Computed values

- tetragonal YScAs (101) (P4/nmm), 10.8 Å thick: PBEsol electron work function 2.89 eV
- rhombohedral Hf5TiN6 (R32), neutral V(Hf) defect (site 2 of 2), supercell of 48 atoms: HISS density of states N(E) averaged over approximately EF ± 0.4 eV 0.208 states/eV per atom
- orthorhombic ScPtGe (Pnma), neutral Pt(Ge) defect, vs. pure elements, 24 atoms/cell: PET-OMAD-S (machine-learned potential) E_form 0.64 eV
- CaIrSn, (100)-oriented film, about 11 Å thick, orientation given in the ordered crystal's axes, with magnesium in place of the outermost calcium: r²SCAN density of states N(E) averaged over approximately EF ± 0.2 eV 0.554 states/eV per atom
- low-temperature monoclinic BiPO4, Mo(P) defect, 1 in every 4 substituted: PBEsol+U total spin magnetic moment of the cell 0.999 μB, maximum site-projected spin moment 0.886 μB
- gamma-WO3, Co(W) defect (site 1 of 2), 1 in every 8 substituted: r²SCAN0 calculated widest DOS gap near the Fermi level EF 3.716 eV, calculated occupied-unoccupied gap 3.716 eV, total spin magnetic moment of the cell 3 μB, maximum site-projected spin moment 0.764 μB; vs measured: undoped WO3 (P21/c): band gap = 2.6 eV
- cubic Yb16AlPt15Bi16 (I-43m): BEEF-vdW density of states N(E) averaged over approximately EF ± 0.4 eV 0.530 states/eV per atom
- orthorhombic TaW5Mo6 (Immm): PBEsol volume per atom 15.6 Å3/atom
- Hg3Zn2Se2Te3 (Cm): PET-OMAD-S (machine-learned potential) lowest optical-branch frequency at the BZ center (negative for an imaginary mode) 19.68 cm⁻¹
- trigonal TlPtAsO6 (P312): PBEsol volume per atom 11.8 Å3/atom
- FePt3 (P4/mmm), Cr substituting for Pt (site 2 of 2), 1 in 24: r²SCAN (remark: doubtful: the run may have ended in a false, metastable or unconverged electronic or spin state) a 3.909 Å, cell length c 3.828 Å, ⟨d⟩ from the doped site to its 12 NNs 2.732 Å, relative change in mean atomic volume -0.171 %
- Zr6NO2 (Pnnm), (001) surface, 19.4 Å film: LDA calculated band gap 0.00 eV
- tetragonal RuRh2Ga3 (P4/mmm), neutral V(Ga) defect (14-fold site), vs. pure elements, 24 atoms/cell: r²SCAN+rVV10 E_form 2.87 eV
- tetragonal CoNi3Cu4 (P4mm): r²SCAN+rVV10 density of states N(E) averaged over approximately EF ± 0.4 eV 0.649 states/eV per atom, spin polarization around the Fermi energy -53.15 %, maximum site-projected spin moment 2.008 μB
- tetragonal La2Ni3AgSi4 (P-4m2), neutral Ag(i) defect, vs. pure elements, 30 atoms/cell: PET-OMat-S (machine-learned potential) E_form 2.14 eV
- tetragonal K4Ca4AsP3 (I4mm): PBEsol excess enthalpy over a mechanical mixture of P4/nmm KCaAs and P4/nmm KCaP 0.773 meV per atom, hole effective mass (harmonic mean over directions) 1.188 mₑ